DFT results

Compound  Space group  System  Theory  Result
Nb2Fe2CoSi  Cmcm  -  r²SCAN  average vacancy-set energy 2.50 eV
N8Y2Zr5  R-3m  face: (0 0 1)  r²SCAN  γ_(001) for the most stable termination 0.63 J/m²; work function of the most stable (001) termination 3.53 eV
(100)-oriented P2SSeSi2Ta surface  Pnma  differently terminated  r²SCAN  E_surf 0.04 J/m²
La12Mo11O36  P-1  -  r2SCAN+U  net spin moment 0.00 μ_B/atom
AgClKRbSe  P6_3mc  -  r2SCAN+rVV10  volumetric mass density 3.88 g/cm3; energy relative to competing phases 5 meV per atom; atomisation energy per atom 3.17 eV/atom
Sb(SO4)F3  P213  -  r2SCAN+rVV10  bulk modulus 7 GPa
Cu2Ga2Pt3  Ibam  -  r²SCAN  cell volume per atom 14.5 Å³/atom
Fe8Co16Sn7Si  Fm-3m  -  r²SCAN  bulk modulus 186 GPa